Calculated properties

Compound; Symmetry; Theory; Remark; Result
AlB3P2Sb2; Cmm2; PBEsol; -; volume 16.7 Å³ per atom
Na2NiZnO4; P2/m; HSE06; without LO-TO splitting; highest Γ-point phonon frequency 596 cm-1